Computed values

| Formula | Space group | System | Functional | Remark | Threshold H ion energy for any lasting displacement damage [eV] | Threshold He ion energy for any lasting displacement damage [eV] | Threshold B ion energy for any lasting displacement damage [eV] | Threshold F ion energy for any lasting displacement damage [eV] | Threshold Ar ion energy for any lasting displacement damage [eV] | Threshold As ion energy for any lasting displacement damage [eV] |
|---|---|---|---|---|---|---|---|---|---|---|
| InGaZnO4 (indium gallium zinc oxide) | - | PKA on the O sublattice, layered, Ga/Zn-ordered structure, axes b < a < c, bonded to 2 Ga and 2 Zn, 182-atom cell at 0 K, kicked along [-0.03 -1 -0.16], 44° from pointing at a bonded neighbour, on a line that passes 0.7 Å from the Ga atom 3.9 Å ahead | r²SCAN molecular dynamics | this method missed its lab check in oxides; may be off, as a trajectory didn't conserve energy well; may depend on the k-points and the cell's size; from the kinematics of one head-on collision with a free atom | 73.5 | 25.6 | 17.0 | 16.5 | 20.1 | 28.3 |
| SiC | P63mc | recoiling C atom, 4H polytype, on one of the polytype's inequivalent sites, bonded to 4 Si, 192-atom cell at 0 K, kicked about 3° off [0001], 68° from pointing at a bonded neighbour, on a line that passes 0.2 Å from the Si atom 3.1 Å ahead | r²SCAN molecular dynamics | not checked against measurements; from the kinematics of one head-on collision with a free atom | 325 | 124 | 93.3 | 98.0 | 131 | 195 |